Calculated properties

Compound, Functional, Remark, AF thermal conductivity at 600 K [W/m-K]
"Ge–Te–Se–S glass (15 at.% Ge, 29 at.% Te, 16 at.% Se and 40 at.% S)", r2SCAN+rVV10, a learned potential made the glass; this method failed its lab check; its conductivities tend to be low, 0.141